Computed values

Calculations on HgS in Pmn21 with r²SCAN yield a median optical transition energy of 4.064 eV.
Calculations on Ba substituting for Sr in SrSnO3 in Imma (25% Ba) with PBEsol yield a median optical transition energy of 8.210 eV.
Calculations on ordered Sc₀.₇₅Ga₀.₂₅N in P-43m, #215 with HSE06 yield a median optical transition energy of 7.509 eV and a formation energy referenced to the F-43m phases of ScN and GaN of 67.55 meV/atom.
With r²SCAN, we obtain for ordered Cs₀.₅K₀.₅OsF₆ in R-3m, #166 (remark: doubtful: two programs disagree under PBEsol) a median optical transition energy of 9.463 eV.
With PBEsol, we obtain for Al₂GaIn₃As₂Sb₄ in P1, #1 a median optical transition energy of 2.976 eV and a formation energy referenced to the Cm phases of Ga₂AlAsSb₂ and In₂AlAsSb₂ of 0.008 meV/atom.
Calculations on ZrAuIn in F-43m with r²SCANh yield a median optical transition energy of 2.818 eV.
With PBEsol, we obtain for CaAl2O4 in P21/m a median optical transition energy of 11.38 eV.
Calculations on Sb₄SiSe₂S₆ in R3m, #160 with MN15-L yield a median optical transition energy of 4.163 eV.
Calculations on TiHf₂S₃Se₃ in R3, #146 with CAM-B3LYP yield a median optical transition energy of 7.276 eV.
With HSE06, we obtain for Cd2BiSbAs2O10 in P1 a median optical transition energy of 8.807 eV.
Calculations on BaLaCuS3 in Cmcm with HSE06 yield a median optical transition energy of 6.847 eV.
With SCAN, we obtain for ordered MgGa₂Sn₀.₅Ge₀.₅N₄ in Amm2, #38 a median optical transition energy of 7.298 eV.